First-principles data

RPBE predicts that Li on Ir's site in fcc Ir [Fm-3m] (remark: the same calculation in PBEsol missed its lab check) has a V_rel of -2.5 Å^3, a rate of change of formation energy with (111) in-plane biaxial tensile strain of 79 meV/% and a slope of defect formation energy vs. axial tensile strain, uniaxial stress in the [100] direction of 23 meV/%.
DFT-r2SCAN gives an O atom (bonded to 3 In and 1 Zn; 3.66 Å from the defect) at interstitial H (charge -1; as H on metal; nearest metals Zn at 1.6 Å, In at 1.9 Å, In at 2.9 Å, Zn at 3.1 Å and In at 3.5 Å) in amorphous InZnO_x (In/Zn = 5/1) (remark: such values missed their lab check; a learned potential made the glass; usually not the lowest form at this charge) a ¹⁷O quadrupolar coupling constant C_Q of 3.95 MHz and an electric-field-gradient (EFG) asymmetry η of 0.52.
r2SCAN-D4//ωB97X-D3(BJ) predicts that the gas-phase dissociative electron attachment e⁻ + AlMe3(PH3) → AlMe2(PH3) + CH3⁻ (remark: not checked against measurements) has a thermochemical reaction threshold ΔE(0 K) of 3.31 eV.
r2SCAN ΔSCF predicts that C on O's site next to N on O's site in α-Al2O3 [R-3c] (charge -1, atom: N with 3 Al at 1.83 to 1.91 Å and 1 C at 1.85 Å, part of the defect) (remark: such values missed their lab check) has a ΔEB(N 1s) relative to N_O (q = -1) of 1.24 eV, an initial-state component of the N 1s XPS chemical shift, referenced to nitrogen substituting for oxygen in the -1 charge state of 1.81 eV and a final-state component of the N 1s CLS (vs. N_O with q = -1) of -0.57 eV.
r2SCAN-D4//ωB97X-D3(BJ) predicts that the gas-phase ion-pair formation e⁻ + Co(OAc)2 → Co(OAc)⁺ + OAc⁻ + e⁻ (remark: not checked against measurements) has a thermochemical reaction threshold ΔE(0 K) of 8.95 eV.
HSE06+D3(BJ)//r2SCAN+rVV10 gives Mo_6 on clean monoclinic HfO₂(1̄11) (lowest form found, unreacted with the surface) (remark: the same calculation in r2SCAN+rVV10 missed its lab check; rests on an intact structure that is metastable against reacting with the surface) a per-atom dissociation energy of the supported cluster into isolated adatoms of 2.26 eV.
r2SCAN with HSE06 band edges gives Na_Ga in 3C-gallium monophosphide (in the growth that favours it most, with chemical potentials relative to the elements of -0.58 eV for Na and -0.61 eV for Ga) (remark: not converged with the cell's size; not checked against measurements) a defect formation energy at the valence band maximum (q = +2) of 4.05 eV.
r2SCAN+rVV10 on rescaled rev-vdW-DF2 geometries predicts that outward diffusion of O at the Al/Ni-terminated NiAl(110) surface (the most weakly bound atom of an adsorbed layer of 10.0 O atoms/nm² (7 per cell), with the others left on the surface, from its most stable site up to 2.15 Å deep to that on the surface) (remark: not checked against measurements; the saddle leads to a state with another adatom moved) has an Ea (overall, without ZPE) of 1.02 eV.
r2SCAN+rVV10 gives Mg-doped, O-deficient tetragonal Hf₀.₅Zr₀.₅O₂ (P42/nmc) with Mg on 3.12% of cation sites and compensating vacancies on 1.56% of O sites (clamped to the polar phase's (001) plane at 0% biaxial strain, in its own lowest orientation, one quasi-random Zr16Hf15MgO63 cell) a mass density ρ of 8.023 g/cm^3.
one-shot HSE06 on r2SCAN+rVV10 orbitals and geometries gives a free-standing (110) film of 10 cation layers cut from zinc blende (F-43m) ZnO (indexed on a 4.5 × 4.5 × 4.5 Å cell, bare) (remark: not checked against measurements; the k-mesh can miss a band edge) an ionisation potential averaged over the two faces of 7.19 eV, a mean of the top- and bottom-surface EAs of 4.57 eV and a calculated band-gap energy (counting any surface states) of 2.62 eV.
DFT-r2SCAN predicts that a Ga atom (bonded to 4 O at 1.80 to 1.87 Å) in amorphous In-Ga-Zn oxide (In:Ga:Zn = 2:2:1) (defect-free, quenched sample 2) (remark: such values missed their lab check; a learned potential made the glass; the sign means little, as η is near 1) has a ⁷¹Ga C_Q of 14.6 MHz and an electric-field-gradient (EFG) asymmetry η of 0.92.
r2SCAN on r2SCAN+rVV10 geometries gives a surface Ru atom (bonded to H and 9 Ru; 1.2 Å below the adsorbate-free surface's top heavy atom) beside the adsorbed product of the step N2H4 → NHNH2* + H* (N2H4 dissociates at a bond to H) on Ru(0001)-p(2×2)-O (θ = 1/4, hcp sites) (coverage 0.99 per nm²) (remark: the product may have lower forms) a net Bader charge of the ruthenium atom in the ground state of 0.04 e and a Bader charge of Ru with the core hole (hole charge included) of -0.25 e.
transition-state theory on HSE06-D3(BJ)//r2SCAN+rVV10 gives the reaction H2(g) + C2H5* → H* + C2H6(g) (exchange with a surface group; the molecule's H atom bonds to the surface group's C atom, and the rest of the molecule stays on the surface) at a surface Ga atom on otherwise clean (112̄0)-oriented GaN surface (a neighbouring N bears H, 1.14 nm² cell) (remark: not checked against measurements) a log10 r (r in s⁻¹ per free site), from the gas phase at 1 Torr and 700 °C of -4.0, a log10 r (r in s⁻¹ per free site), from the gas phase at 1 Torr and 900 °C of -2.6 and a log10 r (r in s⁻¹ per free site), from the gas phase at 1 Torr and 1100 °C of -1.7.
scalar-relativistic ωB97M-V predicts that an isolated pair of neutral Al and Se atoms (lowest electronic state found, relative to the separate atoms) (remark: not checked against measurements; the basis may hold a barely bound electron too tightly) has an interaction energy at a separation of 0.6 Å of 521.0 eV.
r2SCAN+rVV10 predicts that Ti-site-substituted SrTiO₃ in the perovskite structure (1 Hf per 8 f.u.) (stress-free, space group R3, pseudocubic axes a ≤ b ≤ c) (remark: not checked against measurements; the cell is polar, so this may be a frozen ferroelectric's response; omits the quantum motion that keeps real SrTiO3 non-polar; includes local shifts around the defects) has an ionic polarization P_ion (nominal charges) of 14.1 μC/cm².
CCSD(T)//ωB97X-D3(BJ) predicts that the gas-phase dissociative ionization e⁻ + SeMe(NCO) → SeMe + NCO⁺ + 2 e⁻ (remark: not checked against measurements) has a thermochemical reaction threshold ΔE(0 K) of 14.30 eV.
PBEsol ΔSCF on r2SCAN+rVV10 geometries gives an Al atom (in C6H19AlHfN3O2; bonded to 2 O, and to 2 O of the surface) of the adsorbed product of the step Al-O-H* + Hf(NMe2)4 → Al-O-Hf(NMe2)3* + HNMe2 (earlier: AlMe3 monomer binds at O-H and loses Me as CH4, then H2O replaces the grafted group's Me with OH, releasing CH4 (twice)) on α-cristobalite SiO₂(101) surface with 4.9 single silanol groups per nm² (coverage 0.61 per nm²) (remark: not checked against measurements; the product may have lower forms) an Al 2p3/2 binding energy shift relative to Al bonded to 3 C in gas-phase trimethylaluminum of 0.50 eV.
RPBE predicts that fcc Cu Σ5 (001) twist grain boundary containing Al (one solute atom per 0.64 nm²) (remark: the same calculation in r2SCAN missed its lab check) has a minimum segregation energy over all sites, relative to a substitutional site in bulk Cu (negative if bound) of -0.05 eV.
RPBE ΔSCF on r2SCAN+rVV10 geometries gives an N atom (in C8H24N4Ta; bonded to 2 C and Ta; one of 3 alike) of reacted Ta(NMe2)5 (split into C8H24N4Ta (on Mo and O) and C2H6N (on Mo)) on Mo(110) with one threefold-site O atom per two top-layer Mo atoms (2×1 periodicity) (coverage 0.89 per nm²) (remark: not checked against measurements; other products may be lower; the hole is probably overscreened in this small cell) a N 1s XPS chemical shift vs. the mean for inequivalent N atoms bonded to 2 C and Ta in gas-phase Ta[N(CH3)2]5 (adsorbate-free surface work function added) of 0.55 eV.
rev-vdW-DF2//r2SCAN+rVV10 predicts that the reaction O-H* + Ru(EtCp)2 → O-Ru(EtCp)* + EtCpH (Ru(EtCp)2 = bis(ethylcyclopentadienyl)ruthenium) at a full inhibitor layer of butylphosphonic acid (bound by BuPO3H2 + OH* → PC4H10O3* + H2O; 1.4 per nm²), less one molecule per cell, on a-WO₃ surface (4.1 OH nm⁻²) representing the native oxide of tungsten (1.46 nm² cell) (remark: not checked against measurements; one patch of a glass that a learned potential made; the separated products may be too high) has an overall reaction energy, separated reactants to separated products of 0.61 eV.
ωB97X-D3(BJ) gives the ligand redistribution AlF₃(g) + AlCl₃(g) → AlClF₂(g) + AlCl₂F(g) a reacting Al-F bond length in reactant 1 of 1.64 Å, a MBO of the reacting Al–F bond in reactant 1 of 1.15, a Hirshfeld partial charge on the Al atom of the first reactant of 0.86 e, a second reactant's reacting Al–Cl bond length of 2.07 Å, an Al-Cl Mayer BO (reacting bond, reactant 2) of 1.27 and an aluminum partial charge in reactant 2 (Hirshfeld scheme) of 0.54 e.
HSE06 on r2SCAN+rVV10 geometries gives polar o-ZrO₂ co-doped with cation-site Al (3.12%) and anion-site F (1.56%) (stress-free, one quasi-random Zr31AlO63F cell, lowest unconstrained path found for polarization reversal in 32 formula units) (remark: not checked against measurements) a polarization reversal barrier of 31.1 meV per formula unit.
PBEsol on rescaled r2SCAN geometries gives a freestanding 1.23-nm-thick (111)-oriented thin film of cubic cobalt disilicide [Fm3̄m] (12 atomic layers, both faces Si-terminated and cut 0.77 Å above the next Co layer, with 8.2 O atoms/nm² adsorbed in an ordered layer on the top face, 300 K, current along [10-1]) (remark: not checked against measurements) a ballistic electrical conductance per unit width with a rigid -0.2 eV shift of the Fermi level of 12.5 G₀/nm, a ballistic electrical conductance per unit width with a rigid -0.1 eV shift of the Fermi level of 12.3 G₀/nm, a ballistic electrical conductance per unit width with a rigid +0.1 eV shift of the Fermi level of 11.9 G₀/nm and a ballistic electrical conductance per unit width with a rigid +0.2 eV shift of the Fermi level of 10.8 G₀/nm.
HSE06 on r2SCAN geometries gives a Ga atom (bonded to 4 O at 1.83 to 1.88 Å) in In-Ga-Zn oxide (amorphous, 4:2:3 metal atomic ratio) (defect-free, quenched sample 3) (remark: such values missed their lab check; a learned potential made the glass) a ⁷¹Ga C_Q of -12.6 MHz.
LAK on r2SCAN geometries predicts that an In atom (bonded to 5 O at 2.08 to 2.31 Å) in In-Ga-Zn oxide (amorphous, 5:1:3 metal atomic ratio) (defect-free, quenched sample 3) (remark: such values missed their lab check, which had only other elements; a learned potential made the glass) has a quadrupole coupling constant C_Q of ¹¹⁵In of 177 MHz.
r2SCAN-D4//ωB97X-D3(BJ) gives the gas-phase reaction HfCp2Cl2 + cyclo[OSiH2OSiH2] → Hf(OSiH2OSiH2Cl)Cp2Cl (second reactant: a molecular model of a siloxane ring of two Si; surface modeled: silica) (remark: not checked against measurements) an enthalpy of activation at 298 K (singlet pathway, from separated reactants) of -17.5 kJ mol⁻¹.
ωB97X-D3(BJ) gives the transition state of the gas-phase protolysis Ru(C2H5)Cp(CO)2 + CH3CH(CH3)OH → Ru(CH3CH(CH3)O)Cp(CO)2 + C2H6 (singlet path) a forming H–C bond length of 1.29 Å and a Mayer's bond order for the nascent hydrogen-carbon bond of 0.52.
PBEsol ΔSCF on r2SCAN+rVV10 geometries gives a Cl atom (bonded to Al and 2 Ru of the surface) of reacted AlMe2Cl (split into C2H6Al (on Ru) and Cl (on Al and Ru)) on bare, unpassivated (110) RuAl (coverage 1.00 per nm²) (remark: not checked against measurements; other products may be lower) a core-level Cl 2p3/2 binding-energy shift (relative to Cl bonded to Al in gaseous AlMe2Cl, after adding the adsorbate-free surface's work function) of -1.60 eV.
RPBE on rescaled r2SCAN geometries (VASP) predicts that Se substituting for Al at the (111) coherent twin boundary in cubic aluminium [Fm3̄m] (relative to its site in the bulk) (remark: not checked against measurements; the reference site may not be converged; a lower structure may be missing) has a relative energy of the site with local hexagonal stacking at a distance of 0.0 Å from the middle of the fault of -0.079 eV and a site energy at 2.3 Å from the fault center (cubic stacking) of -0.081 eV.
DFT-r2SCAN gives the H interstitial at the coincidence interface between tetragonal MoSi₂(110) and Ta-terminated TaN(0001) (WC structure) (one solute atom per 0.71 nm², matched at 4:9 surface cells, rotated by 0.1°, TaN strained by 2.8% and 2.5%) (remark: not checked against measurements; an idealized interface, with no sites tried inside the TaN; the host has moments that may be an artifact; the conductor would break within itself first) a free-surface segregation energy from an interstitial site in bulk MoSi₂ (negative if bound), solute on the MoSi₂ fracture surface of -1.56 eV.
r2SCAN + T-matrix and Boltzmann transport predicts that F_O in rhombohedral IGZO [R3m] (ordered model, (1 Ga + 3 Zn)-coordinated O site, charge +1, no free-carrier scattering, 1e20 defects/cm³, averaged over directions) (remark: this method missed its lab check on dopants that give free carriers; the defect's scattering is probably a little low; the real, disordered material conducts heat much less well) has a phonon thermal conductivity at 200 K of 35.3 W/(m·K), a phonon thermal conductivity at 400 K of 15.5 W/(m·K) and a phonon thermal conductivity at 600 K of 10.1 W/(m·K).
HSE06-D3(BJ)//r2SCAN+rVV10 gives an inhibitor layer of butyltrihydroxysilane (bound by Si(nBu)(OH)3 + NH2* → SiC4H11O3* + NH3) on amorphous Si3N4 with 4.3 NH2 and 4.3 NH per nm² (1.16 nm² cell) (remark: r2SCAN+rVV10 missed its lab check on layers' densities and losses; one patch of a glass that a learned potential made; the slab has a lower form) a reaction energy per added molecule from 0 to 0.9 per nm² of -1.75 eV, a reaction energy per added molecule from 0.9 to 1.7 per nm² of -1.69 eV, a reaction energy per added molecule from 1.7 to 2.6 per nm² of -1.55 eV, a reaction energy per added molecule from 2.6 to 3.4 per nm² of -1.39 eV and a reaction energy per added molecule from 3.4 to 4.3 per nm² of -0.82 eV.